ordered Hf$_{0.75}$Zr$_{0.25}$O$_2$ (space group Amm2), neutral V$_{O}$ (site 4 of 6), 24-atom cell, from the pure elements; RPBE (remark: doubtful: it includes the strain energy of another functional's geometry); E$_f$ 5.73 eV
Al$_2$YLaO$_6$ (space group R32), neutral V$_{Y}$, 40-atom cell, from the pure elements; DFT (PBE); E$_f$ 11.61 eV